First-principles data

AgPd2Zr [I4/mmm] was studied in DFT-PBEsol, where its elastic-constant Debye temperature TD equals 338.4 K.
Within DFT-HSE06, Ga2In5P5As2 [R3m] (+0.75% (0001) biaxial strain) is found to have an average volume per atom of 25.2 A^3/atom.
Within PET-OMAD-S (machine-learned potential), ordered BeSe0.75S0.25 [Amm2] is found to have a maximum zone-centre phonon frequency ω_max of the modelled cell of 583.6 1/cm and an energy of mixing ΔE_mix (reference states: BeS and BeSe, both in space group P42/mnm) of 10.22 meV/atom.
ScCsS2 [R3m] was studied in WC, where its calculated energy gap equals 1.59 eV.
Within DFT-PBEsol, Cd3BeS4 [P-43m] (-0.5% (001) biaxial strain) (remark: without LO-TO splitting) is found to have a maximum zone-center phonon frequency (no LO-TO splitting) of 480 1/cm.
Ru2Ga3 [I4/mmm] (+1.5% uniaxial strain along [100], other dimensions held) was studied in DFT-r2SCAN, where its softest optical mode frequency at q = 0 (negative if unstable) equals 104.8 1/cm.
Within evGW0@r²SCAN, ZrAl2O5 [Cmcm] ((001) in-plane biaxial strain of +1%, no out-of-plane cell relaxation) is found to have a calculated minimum direct band gap of 7.313 eV.
half-Heusler RhHfSb was studied in DFT (LDA), where its ΔHf equals -0.98 eV atom⁻¹.
SnInAg8Au2 [Cm] was studied in DFT-HSE06, where its ΔHf equals -0.03 eV atom⁻¹.
Within r²SCAN+SOC, BaCu2InSn [I-4m2] is found to have an average DOS within approximately ±0.2 eV of the Fermi level of 0.504 states/eV per atom.
Within DFT-PBEsol, Mn3V2 [I4/mmm] is found to have a C33 of 495.8 GPa, a C44 of 96.22 GPa, a Poisson's ratio from the Hill-averaged bulk and shear moduli of 0.305, an aggregate compressional wave velocity VP of 7.406 km s⁻¹, a transverse wave speed cT in a polycrystalline solid of 3.923 km s⁻¹ and an elastic-constant Debye temperature TD of 582.8 K.
ZnCdMgO3 [P3m1] (-1% (0001) biaxial strain) was studied in PBEsol+U, where its strain-induced change in total energy equals 2.148 meV/atom and its average in-plane normal stress (+ tensile, − compressive) equals -1.891 GPa.